GeI$_{2}$/GaTe vdW heterojunction by HSE06 with r²SCAN's spin-orbit shift → calculated bandgap of GaTe 2.11 eV, calculated bandgap of GeI$_{2}$ 2.66 eV
Ta(111)/1L MoSSe (S side down) junction by r²SCAN+rVV10 (remark: the sheet didn't stay whole) → W$_{ad}$ (unrelaxed) 3.38 J m⁻², interfacial separation d$_{int}$ 1.59 angstrom, WF of the contact 3.88 eV, ΔE$_{vac}$ on adding the sheet 0.526 eV
ZrTe(10$\bar{1}$1)/Ti$_{9}$Se$_{2}$(010) interface by r²SCAN+rVV10 → interfacial work of separation 2.11 J m⁻², smallest cross-interface atomic separation 2.64 angstrom, Φ(ZrTe) − Φ(Ti$_{9}$Se$_{2}$) -0.764 eV
InSe(0001) [P6$_{3}$/mmc]/AlGaN$_{2}$(010) [wurtzite (10-10)] interface by r²SCAN+rVV10 → interfacial work of separation 0.363 J m⁻², smallest cross-interface atomic separation 2.94 angstrom, interfacial dipole energy -0.356 eV